r2SCAN+rVV10 predicts that Br/Ge(100), coverage 1.6 Br nm⁻², adsorbed on the clean p(2×2) buckled-dimer reconstruction (1.28 nm² cell) (remark: from a provisional projection) has a mean Br-Ge ICOHP (added Br bonded to 1 Ge) of -5.58 eV and a mean Br-Ge bond order ICOBI (added Br bonded to 1 Ge) of 0.89.